Computed values

When As hopping along Si²⁺-O-Si⁴⁺ at a Si(110)/SiO2 interface, model A (across 32: Si-O-Si 157°) is calculated with HSE06, the energy of formation relative to the atom in the silicon crystal is 4.47 eV, the total-energy change for the migration step is -0.400 eV and the Em is 1.40 eV. When a Σ5(210) Rh grain boundary with B at interstitial site 1 and Si at the loose substitutional site is calculated with r2SCAN (VASP, on a learned potential's structure, cutoff ev: 450, mesh ang: 32, semicore: True), the ΔE_seg per defect is -0.88 eV. We ran r2SCAN on the As-on-Ge defect in atomic layer 1 (site 2, next to 2 Ge and 2 Si atoms) of the Si0.5Ge0.5/amorphous Ti0.50(Si,Ge)0.50 junction, sample 7 and found that its change in volume relative to the undoped structure is 0.715 Å³, its energy change remaining after removal of the dopant is 5e-05 eV and its residual volume change after dopant removal (absolute value) is 0.14 Å³. When the second variant of the (21-30) grain boundary in ruthenium with carbon occupying interstice 1 is calculated with r2SCAN, the ΔE_seg per defect is -1.39 eV, the EGB is 1.19 J m-2, the GB excess volume is 0.412 Å and the resistance-area product is 1.051 fΩ m². We ran r2SCAN on silicon contacted by amorphous Ti0.50Si0.50 (wide sample 7) with S in place of Si at site 1 of plane 3 (4 neighboring Si atoms) and found that its change in volume relative to the undoped structure is -2.69 Å³, its energy change remaining after removal of the dopant is 0.0018 eV and its residual volume change after dopant removal (absolute value) is 0.26 Å³. When the Sb-on-Si defect in atomic layer 3 (site 3, next to 4 Si atoms) of the Si/amorphous Ni0.50Si0.50 junction, sample 4 is calculated with a tunnelling model on r2SCAN (VASP, unrelaxed), the common logarithm of the specific contact resistance ρc in Ω·cm² is -9.42. We ran r2SCAN (VASP) on O2 on Ir(111) covered by a single atomic layer of Rh (no coadsorbates) and found that its barrier to O2 dissociation is 0.00 eV, its O2 dissociative chemisorption energy is -4.08 eV and its Φ before O2 adsorption is 4.99 eV. We ran RPA (VASP, free layers: 2, layers: 4) on oxygen on a monolayer of Rh on Ir on Ag(111) at +2% strain and found that its O adatom adsorption energy (1/4 ML) is -2.15 eV and its E_ads(O) from 1/4 to 1/2 ML is -1.80 eV. When a Σ3(111) grain boundary in Mo with N for its roomy atom is calculated with r2SCAN (VASP, on a learned potential's structure, cutoff ev: 450, mesh ang: 32, semicore: True), the ΔE_seg per defect is -2.21 eV and the EGB is 0.0300 J m-2. We ran CCSD(T) (Psi4, basis: cc-pV(T+d)Z) on the pathway for CF2 insertion into the H3Si-SiH3 bond and found that its activation barrier for insertion is 65.15 kJ mol⁻¹. We ran CCSD(T) at the basis limit on the insertion of SiFCl into H3Si-SiH3 and found that its activation barrier for insertion is 102.34 kJ mol⁻¹, its ΔE_rxn is -126.32 kJ mol⁻¹ and its triplet energy of the inserting species relative to its singlet is 267.97 kJ mol⁻¹. When a Σ9(114) grain boundary in W with B in hole 1 is calculated with r2SCAN (VASP, on a learned potential's structure, cutoff ev: 450, mesh ang: 32, semicore: True), the ΔE_seg per defect is -4.05 eV and the EGB is -0.41 J m-2. We ran r2SCAN on a Σ5(310) GB in Cu with interstitial C at site 3 and found that its ΔE_seg per defect is -0.876 eV, its EGB is 0.274 J m-2, its GB excess volume is 0.516 Å and its resistance-area product is 0.689 fΩ m². We ran the mean of r2SCAN and BEEF-vdW on O* on the Rh(111)-supported Pt monolayer and found that its O adatom adsorption energy (1/4 ML) is -0.60 eV, its perpendicular O–substrate stretch at θ = 1/4 ML is 467 cm-1 and its surface–subsurface layer swap energy with adsorbed O is -0.37 eV per atom. We ran the mean of r2SCAN and BEEF-vdW on an O adlayer on a monolayer Rh film atop Re on Ru(0001) under an imposed strain of +3% and found that its O adatom adsorption energy (1/4 ML) is -1.63 eV, its change in surface work function upon adsorption of 1/4 ML is 0.82 eV and its surface–subsurface layer swap energy with adsorbed O is -0.17 eV per atom. We ran r2SCAN (our DFT code, on a learned potential's structure, transmission mesh ang: 130) on a Σ13(134) molybdenum grain boundary with the atom at the large-volume site removed in a cell enlarged by a factor of 2 and found that its resistance-area product is 0.915 fΩ m².